We ran GGA-PBEsol on YSiTe3 (P-31m) and found that its hole effective mass (harmonic mean over directions) is 0.335 m₀.
We ran PBEsol+D3(BJ) on C₄H₁₂I₄N₂ (P-1, #2) and found that its hole effective mass (harmonic mean over directions) is 1.236 m₀.
We ran GGA-PBEsol on Zr₂SrBaO₆ (Imm2, #44) (remark: doubtful) and found that its hole effective mass (harmonic mean over directions) is 2.433 m₀.
When MoTa₂O₈ (Cmm2, #35) ((100)-plane biaxial strain: +2.4%, cell clamped out of plane) is calculated with r²SCAN, the hole effective mass (harmonic mean over directions) is 2.512 m₀, the E_strained − E_unstrained is 19.49 meV atom⁻¹ and the average in-plane stress (tensile positive) is 8.916 GPa.
We ran DFT-LDA on HgCsN₃O₆ (R3, #146) and found that its hole effective mass (harmonic mean over directions) is 1.306 m₀.
We ran HSE on BaKP (F-43m, #216) (-1.2% (110) biaxial strain) (remark: doubtful) and found that its hole effective mass (harmonic mean over directions) is 1.232 m₀.
When Ba₂I₃Br (P-3m1, #164) is calculated with vdW-DF3-opt1, the hole effective mass (harmonic mean over directions) is 0.755 m₀.
When unstrained GaAs (phase not stated) is measured, the hole mass is 0.082 m_e (4 K). We ran r²SCAN+D4 on wurtzite GaAs (P63mc) (+1.8% shear strain between [0001] and [1-100]) and found that its hole effective mass (harmonic mean over directions) is 0.147 m₀, its median energy of optical transitions is 4.214 eV, its E_strained − E_unstrained is 0.855 meV atom⁻¹ and its σ_shear is 0.675 GPa.
When Al₂In₃PSb₄ (C2, #5) (-1.5% (001) biaxial strain) is calculated with SCAN, the hole effective mass (harmonic mean over directions) is 0.122 m₀.
We ran rVV10 on CdSr₂O₂I₂ (C2/m, #12) (remark: doubtful) and found that its hole effective mass (harmonic mean over directions) is 1.150 m₀.
We ran GGA-PBEsol on Al7P2AsSb4 (R3m) (remark: doubtful: the gap is so narrow that the bands may be inverted) and found that its hole effective mass (harmonic mean over directions) is 0.234 m₀.
We ran rev-vdW-DF2 on W₄S₆TeSe (P1, #1) and found that its hole effective mass (harmonic mean over directions) is 0.820 m₀.